[MACE-MPA-0 (machine-learned potential)] Rh4Pt5Zn (space group #123): elastic stiffness coefficient c44 = 109.8 GPa, ν_VRH = 0.330, speed of sound (longitudinal, polycrystalline) = 4.652 km/s, shear sound speed (polycrystalline) = 2.344 km/s, elastic Debye temperature θ_D = 318.6 K
[EAM (force field)] TaTi3Mo2 (space group #123): elastic stiffness coefficient c44 = 92.61 GPa, ν_VRH = 0.322, speed of sound (longitudinal, polycrystalline) = 5.425 km/s, shear sound speed (polycrystalline) = 2.779 km/s, elastic Debye temperature θ_D = 361.1 K
[rVV10] B1 plutonium monoselenide: elastic stiffness coefficient c44 = 17.49 GPa, largest single-site spin moment (m_max) = 5.184 μ_B, ν_VRH = 0.271, speed of sound (longitudinal, polycrystalline) = 3.256 km/s, shear sound speed (polycrystalline) = 1.824 km/s, elastic Debye temperature θ_D = 203.1 K
[PET-MAD-S 1.6+D3(BJ) (machine-learned potential)] Zn2STe (space group I-42d): elastic stiffness coefficient c44 = 39.54 GPa, ν_VRH = 0.300, speed of sound (longitudinal, polycrystalline) = 4.372 km/s, shear sound speed (polycrystalline) = 2.337 km/s, elastic Debye temperature θ_D = 272.3 K